According to LDA, VBi2O5 (Cmc2_1) (remark: doubtful) has a formation enthalpy of -1.78 eV/atom. According to PBEsol, SnZnCl6 (R-3) has a formation enthalpy of -0.99 eV/atom. According to r2SCAN+D3(BJ), Hf3Te2SH3Br3 (Cm) has a formation enthalpy of -1.23 eV/atom. At the PBEsol level, Ni3W (Pm-3m) shows a formation enthalpy of 0.10 eV/atom. According to RPA@r2SCAN, GaPtHfLi (F-43m) has a formation enthalpy of -0.85 eV/atom. At the TM level, WTiB (Cmcm) shows a formation enthalpy of -0.62 eV/atom. According to BLYP, AlCdIr2 (P4/mmm) has a formation enthalpy of -0.42 eV/atom. At the HSE06 level, PtSnO4 (I4_1md) shows a formation enthalpy of -1.08 eV/atom.